{"compound": "aqueous conversion of [Al(HO2)2(H2O)4]⁺ (octahedral, singlet, ligand bound by 2 O, protonated at O ×2) to [Al(HO2)2(H2O)3]⁺ (trigonal bipyramidal, singlet, ligand bound by 2 O, protonated at O ×2)", "system": "balanced by liquid water; ligand, in any protonation state: peroxide", "method": "r²SCAN-D4/SMD//B3LYP-D4 with no outer waters", "remark": "not checked against measurements", "standard Gibbs free energy change at 25 °C [kJ mol⁻¹]": 18.2}
{"compound": "(100) surface of Si0.5Ge0.5 in the 2×1 reconstruction with one Cl at each end of every dimer", "system": "etch step (*Ge)2SiCl2 + HCl(g) → (*Ge)SiCl3 + *GeH (HCl breaking the Si-Ge back bond; once the site has reacted with 1 HCl), at the Si atom initially bonded to two Cl (2.05, 2.07 Å) and two Ge (2.40, 2.41 Å), 2.41 Å bond cleaved, 1.22 nm² surface cell", "method": "RPBE//r²SCAN+rVV10", "remark": "not checked against measurements; includes the strain of a crowded layer; one random arrangement of the alloy; other bonds change too", "reaction energy from separated reactants to product [eV]": 1.01}